{"formula": "Mg2ZrTaN4", "sg": "Cmmm", "xc": "HSE06", "calculated energy gap [eV]": 0.00}
{"formula": "Ti5W", "sg": "Amm2", "xc": "LDA", "calculated energy gap [eV]": 0.00}
{"formula": "HfS2", "case": "sheet", "xc": "LDA", "calculated energy gap [eV]": 1.17}
{"formula": "Bi8Te3", "sg": "R-3m", "case": "-2% uniaxial strain along [0001]", "xc": "r2SCAN+rVV10", "calculated energy gap [eV]": 0.00}
{"formula": "MgMo5Se8", "sg": "F-43m", "xc": "PBEsol", "remark": "doubtful: the gap is so narrow that the bands may be crossed or inverted", "calculated energy gap [eV]": 0.08}
{"formula": "CrCo", "sg": "P4/mmm", "xc": "HSE03", "calculated energy gap [eV]": 0.00}
{"formula": "Fe4CoPt3", "sg": "P4/mmm", "case": "at the lattice parameters of Fe4CoNi3", "xc": "HSE06", "calculated energy gap [eV]": 0.00}
{"formula": "Zr2Ni4GaSb", "sg": "P-3m1", "xc": "PBEsol+DMFT", "calculated energy gap [eV]": 0.00}
{"formula": "Au2TeBr6", "sg": "R-3", "xc": "HSE06+D3(BJ)", "calculated energy gap [eV]": 2.21}
{"formula": "Ta2Se3", "sg": "P21/m", "case": "+1.5% [100] uniaxial strain, lateral dimensions fixed", "xc": "PBEsol", "calculated energy gap [eV]": 0.00}
{"formula": "C6Br3Cl3", "sg": "C2/c", "xc": "rev-vdW-DF2", "calculated energy gap [eV]": 2.33}
{"formula": "Sc5Ge3", "sg": "P63/mcm", "case": "-1.5% isotropic strain within the (0001) plane", "xc": "PBEsol", "calculated energy gap [eV]": 0.00}
{"formula": "Cu2GeTe3 (copper germanium telluride)", "sg": "Cm", "xc": "HSE06", "calculated energy gap [eV]": 0.00}
{"formula": "Sr3Sb2O8", "sg": "R-3m", "case": "+1% isotropic strain within the (0001) plane", "xc": "GW (G0W0@r2SCAN)", "calculated energy gap [eV]": 5.04}
{"formula": "YZrPt2", "sg": "P4/mmm", "xc": "LDA (VWN)", "calculated energy gap [eV]": 0.00}
{"formula": "B2 PdAl", "sg": "Pm-3m", "case": "uniaxial strain ε = -1% along [111]", "xc": "rev-vdW-DF2", "calculated energy gap [eV]": 0.00}
{"formula": "cubic pyrochlore calcium pyrotantalate", "xc": "LDA", "calculated energy gap [eV]": 2.43}
{"formula": "Pb2TeS", "sg": "P4/mmm", "xc": "SCAN", "calculated energy gap [eV]": 0.17}
{"formula": "C16H11BrO", "sg": "P1", "xc": "HSE06+D3(BJ)", "calculated energy gap [eV]": 3.04}
{"formula": "ZrSnPtSe6", "sg": "P3m1", "case": "+3% biaxial strain in the (0001) plane", "xc": "HSE06+D3", "calculated energy gap [eV]": 0.46}
{"formula": "HfZrSi2C4", "sg": "P3m1", "case": "+4.5% biaxial strain in the (0001) plane, other dimensions held", "xc": "rev-vdW-DF2", "calculated energy gap [eV]": 1.03}
{"formula": "Nb3Mn5Co3Zn", "sg": "P3m1", "xc": "BLYP", "calculated energy gap [eV]": 0.00}
{"formula": "W2TaSe4Te2", "sg": "P3m1", "case": "at the lattice parameters of W2VSe4Te2", "xc": "HSE06", "calculated energy gap [eV]": 0.00}
{"formula": "Ge5Si10C", "sg": "P3m1", "case": "+1% isotropic strain within the (0001) plane", "xc": "rMS-RPBEl", "calculated energy gap [eV]": 0.00}